Computed values

V_Li at the Al/Li-terminated L1_2 Al3Li(110) surface, lowest-energy surface reconstruction found within the (1×1) cell by r²SCAN (remark: not checked against measurements; this form of the face wouldn't be stable in equilibrium) -> Vineyard attempt frequency (along [001]) 20 THz, magnitude of the saddle's imaginary frequency (along [001]) 3.2 THz
amorphous In-Ga-Zn-O (In:Ga:Zn = 2:1:1), Zn atom (bonded to 4 O and 1 H; to 5 O without the defect; 2.08 Å from the defect) at an O vacancy holding two H (charge +2; as one H on metal and a hydroxyl; the missing O was bonded to 2 Ga and 1 Zn; nearest metals Ga at 1.8 Å, Ga at 1.9 Å, Zn at 2.1 Å, Ga at 2.5 Å and Ga at 3.7 Å) by LAK on r2SCAN geometries (remark: such values missed their lab check; a learned potential made the glass) -> quadrupole coupling C_Q of ⁶⁷Zn -40.0 MHz
otherwise hydrogen-terminated silicon (001)-(2×1) with one tin atom in the nearest equivalent top site not bonded to the reaction site, reaction Ge2H6(g) → GeH3* + GeH3* (dissociative adsorption) at the two atoms of one dimer (bare Si and bare Si), cell cross-section 2.36 nm² parallel to the surface by r2SCAN+rVV10 -> length of the new Ge-Si bond in the product (shorter of two) 2.37 Å, length of the new Ge-Si bond in the product (longer of two) 2.37 Å
F on O's site in amorphous InGaZnO4 of low density (4.75 g/cm³), at an O site originally bonded to Ga at 1.82 Å, In at 2.15 Å, In at 2.16 Å by HISS (remark: a learned potential made the glass; not checked against measurements; one site in one model) -> reaction energy of filling the O vacancy (negative if favourable) (from ½F2, charge 0 when empty and +1 when filled, Fermi level at the conduction band minimum) -4.25 eV, reaction energy of filling the O vacancy (negative if favourable) (from ½F2, charge +2 when empty and +1 when filled, Fermi level at the conduction band minimum) -5.48 eV
reaction Ir(cod)* + O* → Ir* + cyclo[CH(O)CH2CH2CHCHCH2CH2CH]* on Ir(111), cod: 1,5-cyclooctadiene by harmonic transition-state theory on rev-vdW-DF2 (remark: this method missed its lab check on barriers; only an estimate, as no saddle converged) -> log10 of the forward rate constant in s⁻¹ (200 °C, per site at unit coverages) -19.7, log10 of the forward rate constant in s⁻¹ (300 °C, per site at unit coverages) -14.1, log10 of the forward rate constant in s⁻¹ (400 °C, per site at unit coverages) -10.2, log10 of the backward rate constant in s⁻¹ (300 °C, per site at unit coverages) 1.0
dissociative electron attachment to gas-phase AlH(SiH3) yielding Al(SiH3)⁻ + H by CCSD(T)//ωB97X-D3(BJ) (remark: not checked against measurements) -> thermochemical threshold energy at 0 K 1.43 eV
pseudomorphic Ni overlayer on Au(110) by PBEsol (remark: the same calculation in r2SCAN+rVV10 missed its lab check on wetting; includes a change of the substrate itself; a form with a torn or sheared substrate is lower) -> energy per atom to add monolayer 1 from the unstrained bulk metal (negative if it wets) 0.77 eV, change in surface energy from the first monolayer, against the bulk metal 1.05 J/m², binding energy per atom of the first monolayer against free atoms (positive if bound) 4.69 eV, energy per atom to bury the first monolayer under the substrate's top layer -0.15 eV
CH3CH(CH3)OH* → CH3CH(CH3)O* + H* on Rh(111) already carrying 9.9 × 10¹⁴ CO/cm², 1.01 nm² of surface per periodic cell by harmonic transition-state theory on rev-vdW-DF2 (remark: this method missed its lab check on clean surfaces' barriers; may be too fast, as any rise to the separated fragments isn't counted) -> log10 of the forward rate constant in s⁻¹ (200 °C) -0.9, log10 of the forward rate constant in s⁻¹ (300 °C) 1.5, log10 of the forward rate constant in s⁻¹ (400 °C) 3.1, log10 of the reaction probability per collision from the gas (300 °C, if the layer doesn't block it) -10.7
gaseous [BaEt2]2 by PBE0-D3(BJ) -> shortest Ba-C distance (centre to ligand) 2.766 Å, longest Ba-C distance (centre to ligand) 2.880 Å, intrinsic atomic orbital charge on the central Ba 1.87 e, Bader charge on the central Ba 1.39 e, distance between the two central atoms 3.089 Å
the gas-phase ion-pair formation e⁻ + SeHI → SeI⁺ + H⁻ + e⁻ by B2GP-PLYP-D3(BJ)//ωB97X-D3(BJ) (remark: not checked against measurements) -> thermochemical threshold energy at 0 K 11.04 eV
Ti on Zr's site in a stack of orthorhombic Hf0.5Zr0.5O2 between TiN(111) electrodes, 2.8 Å from the electrode's outer plane at interface 1, at a site bonded to 6 O, 6.3×10¹³ per cm² by PBEsol (remark: one site in one model; includes another atom's leaving its site) -> number of Bader electrons that the electrode gains from the defect -0.15, Bader charge of the Ti atom 1.77 e
gadolinium-doped wurtzite GaN (33.3% of cation sites), zero stress, single Ga32Gd16N48 SQS, homogeneous polarization switching via the nonpolar h-BN-like phase by HSE06 on r2SCAN+rVV10 geometries (remark: not checked against measurements) -> switching barrier 277.7 meV per formula unit
B–C bond cleavage (BC* → B* + C*) on the (110) face of Mo by RPBE//rev-vdW-DF2 (remark: not checked against measurements) -> reaction energy (each species adsorbed separately) 0.52 eV
atomic Zn adsorbed on Ru(0001) by rev-vdW-DF2 (remark: this method missed its lab check on binding energies) -> harmonic free energy of adsorption at 10 Pa (200 °C) -0.68 eV, harmonic free energy of adsorption at 10 Pa (300 °C) -0.48 eV, harmonic free energy of adsorption at 10 Pa (400 °C) -0.29 eV
amorphous In-Ga-Zn-O (In:Ga:Zn = 3:1:2), Zn atom (bonded to 4 O; 3.47 Å from the defect) at an O vacancy holding one H (charge +1; as H on metal; the missing O was bonded to 2 In and 2 Zn; nearest metals Zn at 1.8 Å, In at 2.1 Å, In at 2.5 Å, Zn at 2.6 Å and In at 3.1 Å) by r²SCAN (remark: such values missed their lab check; a learned potential made the glass) -> quadrupole coupling C_Q of ⁶⁷Zn 23.7 MHz, field-gradient asymmetry η 0.85
reaction IrCp(CO)2* → Ir(cyclo[CCHCHCHCH])(CO)2* + H* on Si-terminated IrSi(011) (axes b < a < c) by rev-vdW-DF2 (remark: this method missed its lab check) -> activation barrier from the adsorbed reactant 0.93 eV, energy of the transition state relative to the gas-phase reactant -1.30 eV
HfZrO4 (space group Pc), Au on Hf's site, polar orthorhombic phase, Hf and Zr in alternate (001) planes, charge +1, atom: O with 1 Au at 2.01 Å and 2 Zr at 2.07 to 2.23 Å, 2.0 Å from the defect by r²SCAN -> Bader charge of O (ground state) -1.05 e
α-Al2O3 (space group R-3c), Ca on Al's site, charge -1, no free-carrier scattering, 1e20 defects/cm³ by PBEsol (partly with r2SCAN force constants) + T-matrix and Boltzmann transport (remark: the same calculation in r2SCAN missed its lab check on dopants that give free carriers; the defect's scattering is probably a little low) -> lattice thermal conductivity at 300 K (perpendicular to c) 29.7 W/(m K), lattice thermal conductivity at 300 K (along c) 29.2 W/(m K)
gaseous BF2(OH), name: difluoro(hydroxy)borane by ωB97M-V//ωB97X-D3(BJ) -> change in the cation's energy on relaxing from the neutral's geometry -0.89 eV
gas-phase formation of WOClF3 and AlCl2F from WOF4 and AlCl3 via ligand exchange by collision-limit rate theory on PW6B95-D3(BJ)//ωB97X-D3(BJ) (remark: not checked against measurements; no saddle was found, and the real rate may be far lower) -> log10 of an upper bound on the rate constant in cm³ molecule⁻¹ s⁻¹ (100 °C, high-pressure limit) -9.7, log10 of an upper bound on the rate constant in cm³ molecule⁻¹ s⁻¹ (200 °C, high-pressure limit) -9.6, log10 of an upper bound on the rate constant in cm³ molecule⁻¹ s⁻¹ (300 °C, high-pressure limit) -9.6, log10 of an upper bound on the rate constant in cm³ molecule⁻¹ s⁻¹ (400 °C, high-pressure limit) -9.5
Si, oxygen in an interstitial position next to a substitutional zinc atom, charge -1, spin 1/2, about Cs symmetry, nucleus: Si with 1 O at 1.63 Å, 2 Si at 2.32 Å and 1 Zn at 2.48 Å, with the most spin by PBEsol on HSE06 geometries (remark: the isotropic part lacks core polarization) -> isotropic ²⁹Si hyperfine coupling a -174 MHz, axial ²⁹Si hyperfine coupling b (A∥ = a + 2b) -25.3 MHz
α-quartz O2Si (space group P3221), oxygen self-interstitial, spin magnetic moments of 1 and 0 μB in charge states -1 and -2, respectively, metastable in charge state -2 by HISS (remark: such values missed their lab check) -> emission width at 0 K (electron capture at charge -1) 0.74 eV, emission width at 0 K (hole capture at charge -2) 0.67 eV
amorphous In-Ga-Zn-O (In:Ga:Zn = 1:3:2), O atom (bonded to 2 Ga and 1 Zn; 2.90 Å from the defect) at interstitial H (charge -1; as a hydroxyl; nearest metals Ga at 2.4 Å, Zn at 2.6 Å, In at 3.0 Å, Ga at 3.1 Å and Zn at 3.3 Å) by HSE06 on r2SCAN geometries (remark: such values missed their lab check; a learned potential made the glass; metals trap two of the electrons, and in HSE06 such forms are almost never as stable as charge +1; includes a lasting rearrangement of the glass) -> quadrupole coupling C_Q of ¹⁷O 5.29 MHz
amorphous In-Ga-Zn oxide (In:Ga:Zn = 2:3:1), Ga atom (bonded to 4 O; 3.48 Å from the defect) at interstitial H (charge -1; as a hydroxyl; nearest metals Ga at 2.5 Å, Ga at 2.7 Å, In at 2.8 Å, In at 3.0 Å and Ga at 3.2 Å) by r²SCAN (remark: such values missed their lab check; a learned potential made the glass; it may ionize in a larger cell; metals trap two of the electrons, and in HSE06 such forms are almost never as stable as charge +1) -> quadrupole coupling C_Q of ⁷¹Ga -13.0 MHz, field-gradient asymmetry η 0.76
reaction Ti(CH3CH(CH3)O)3(NH)* → Ti(CH3CH(CH3)OH)(CH3CH(CH3)O)2N* on N/Ti-terminated TiN(100) by optB88-vdW//rev-vdW-DF2 (remark: the same calculation in rev-vdW-DF2 missed its lab check; no saddle, and the path may rise further) -> energy of the proposed path's top above the adsorbed reactant 1.67 eV
near-interface N dangling bond with mixed back bonds (two Ga, one Al) for Si3N4 on polar-oriented Al0.25Ga0.75N, 0.9 Å into the Al0.25Ga0.75N from interface 2, the N face, (000-1), of Al0.25Ga0.75N against Si3N4, total charge 0, reaction: N• + H2 → N-H + H by RPBE + transition-state theory with a kT/h prefactor (remark: one path at one site in one model; the released atom ends up bonded, not free; not checked against measurements) -> log10 of the zero-point-corrected forward rate per second (at 125 °C) 11.0, log10 of the zero-point-corrected forward rate per second (at 400 °C) 12.0, log10 of the zero-point-corrected reverse rate per second (at 125 °C) 4.8, log10 of the zero-point-corrected reverse rate per second (at 400 °C) 8.3
amorphous In-Ga-Zn-O (In:Ga:Zn = 1:1:2), Zn atom (bonded to 3 O; to 4 O without the defect; 3.23 Å from the defect) at an O vacancy (charge 0; the missing O was bonded to 1 In, 1 Ga and 2 Zn; nearest metals Zn at 1.6 Å, In at 1.9 Å, Zn at 2.3 Å, Ga at 2.5 Å and Zn at 3.2 Å) by HSE06 on r2SCAN geometries (remark: such values missed their lab check; a learned potential made the glass; it may ionize in a larger cell; includes a lasting rearrangement of the glass) -> quadrupole coupling C_Q of ⁶⁷Zn 52.1 MHz
amorphous In-Ga-Zn-O (In:Ga:Zn = 4:2:3), O atom (bonded to 2 In and 1 Ga; 2.82 Å from the defect) at an O vacancy (charge 0; the missing O was bonded to 3 In; nearest metals In at 1.6 Å, In at 2.0 Å, In at 2.2 Å, Ga at 3.0 Å and Zn at 3.2 Å) by r²SCAN (remark: not checked against measurements; a learned potential made the glass; with the core hole its sign may differ) -> initial-state O 1s binding-energy shift (relative to its element's mean in the defect-free film) -0.25 eV, initial-state O 1s binding-energy shift (relative to the same atom without the defect) 0.12 eV
4H-CSi, hydrogen in an interstitial position, 4H polytype, charge 0, spin 1/2, about C3v symmetry, nucleus: C with 4 Si at 1.88 to 1.89 Å, 3.83 Å from the atom with the most spin, mean of 3 alike by r2SCAN on HSE06 geometries (remark: this charge is never the stable one) -> net spin on the atom (in its Voronoi cell) 0.018 electrons
a-Si3N4 with 4.3 NH2/nm² and 4.3 NH/nm², reaction [C2H4S2]H* + MoO2Cl2 → [C2H4S2]MoO2Cl* + HCl at a full inhibitor layer of 1,2-ethanedithiol (bound by ethanedithiol + NH2* → C2H5S2* + NH3; 3.4 per nm²), lateral cell area 1.16 nm², under 10 Pa of gas by transition-state theory on rev-vdW-DF2//r2SCAN+rVV10 (remark: not checked against measurements; its edge-sharing tetrahedra may be unusually reactive; one patch of a glass that a learned potential made; the reference layer relaxed to a lower form; the slab has a lower form; with estimated vibrations) -> log10 of the net rate per site in s⁻¹, ignoring competing reactions (250 °C) -3.9, log10 of the net rate per site in s⁻¹, ignoring competing reactions (400 °C) -3.2, log10 of the net rate per site in s⁻¹, ignoring competing reactions (550 °C) -2.7
stack of α-In2Se3-type Ga2Se3 (fourfold side down), α-In2Se3-type Ga2Se3 (fourfold side down) and α-In2Se3-type Ga2Se3 (fourfold side up) (bottom to top) in AbBcA BcCaB CbAaC stacking, stacking notation starts at the bottom, capitals mark anions by HSE06-D3(BJ) on r2SCAN+rVV10 geometries (remark: not checked against measurements) -> electrostatic potential step (vacuum above minus below) -1238.8 mV, out-of-plane 2D polarization (positive upward) -10.969 pC/m
gas-phase reaction Si(iPr)(OMe)3 → SiH(OMe)3 + propene by ωB97M-V//PBE0-D3(BJ) (remark: not checked against measurements) -> reaction enthalpy at 298 K 123.7 kJ/mol, Gibbs energy of reaction at 298 K and 1 bar 70 kJ/mol, Gibbs energy of reaction at 500 K and 1 bar 32 kJ/mol, Gibbs energy of reaction at 700 K and 1 bar -5 kJ/mol